First-principles data

crystal; method; remark; result
MoO2(101) (P42/mnm)/MgAl2O4(111) (Fd-3m) interface; r²SCAN+rVV10 with HSE06 band edges; this method failed a lab check: a barrier's change between two metals on one substrate; "Schottky barrier height for electrons 3.69 eV; Schottky barrier height for holes 3.58 eV"
RhTe(10-10) (P63/mmc) with a Ta3Al2C(110) (P4132) overlayer; r²SCAN+rVV10; -; "work of separation 3.22 J/m^2; closest atomic contact across the interface 2.41 Å; Φ(Ta3Al2C) − Φ(RhTe) -0.674 eV"